Calculated properties

We ran HSE06 on a N dopant on an O site (NO) in polar orthorhombic zirconium(IV) oxide (4a site, nearest neighbours 3 Zr + 1 O, d_avg = 2.23 Å) and found that its r_min(N–Zr), charge state q = -1 is 2.00 Å and its off-center distance of the N dopant, charge state -1 is 0.04 Å.